Simulation summary

| formula | case | functional | remark | result |
|---|---|---|---|---|
| reaction Mo(N(CH3)2)2* → Mo(CH3NCH2)(N(CH3)2)* + H* on Si-terminated Mo5Si3(110) | - | harmonic transition-state theory on optB88-vdW//rev-vdW-DF2 | the same calculation in rev-vdW-DF2 missed its lab check on barriers | log10 of the forward rate constant in s⁻¹ (200 °C) 7.3; log10 of the forward rate constant in s⁻¹ (300 °C) 8.3; log10 of the forward rate constant in s⁻¹ (400 °C) 9.0; log10 of the backward rate constant in s⁻¹ (300 °C, per site at unit coverages) 3.1 |
| oxidation of the Si–Ge bond in the SiGe cluster model SiH$_{2}$(OH)-GeH$_{3}$ by H$_{2}$SO$_{5}$ in aqueous solution | 3 more explicit waters, c(etchant) = 1 mol/L, etchant preassembled, oxidation in multiple steps | ωB97M-V/C-PCM//B3LYP-D4 | this method missed its lab check; the change with temperature is unreliable; a lower path may exist; ωB97M-V's barriers for Ge and SiGe are far above those from measured etch rates | log10 of the Eyring rate per bond in s⁻¹ (80 °C, 1 mol/L of preassociated etchant) -3.6; log10 of the Eyring rate per bond in s⁻¹ (130 °C, 1 mol/L of preassociated etchant) -2.7 |
| (001) silicon with a Si$_{4}$O$_{5}$N$_{2}$ overlayer | Si dangling bond (backed by three Si, a centre of the Pb family) with added NH2 near the interface, d$_{int}$ = 0.9 Å (in Si, from interface #1) | r²SCAN | one site in one model; the site was built around H, so may be tight; a lower structure may be missing; not checked against measurements | binding energy (positive if bound) relative to a free NH2 radical (charge 0 before and after) 2.44 eV; binding energy (positive if bound) relative to a free NH2 radical (Fermi level at the VBM of Si) 2.44 eV; binding energy (positive if bound) relative to a free NH2 radical (Fermi level at mid-gap of Si) 2.44 eV; binding energy (positive if bound) relative to a free NH2 radical (Fermi level at the CBM of Si) 2.44 eV |
| amorphous In-Ga-Zn oxide (In:Ga:Zn = 3:1:1) | O atom (of a hydroxyl; neighbours Zn at 1.94 Å (which has 4 O), In at 2.29 Å (5 O), In at 2.33 Å (6 O); H at 0.969 Å; 0.97 Å from the defect) at interstitial H (charge +1; as a hydroxyl; nearest metals Zn at 2.3 Å, Zn at 2.5 Å, In at 2.6 Å, In at 2.8 Å and In at 2.8 Å) | HSE06 on r2SCAN geometries | such values missed their lab check; a learned potential made the glass; includes a lasting rearrangement of the glass | quadrupole coupling C_Q of ¹⁷O -6.39 MHz; field-gradient asymmetry η 0.70 |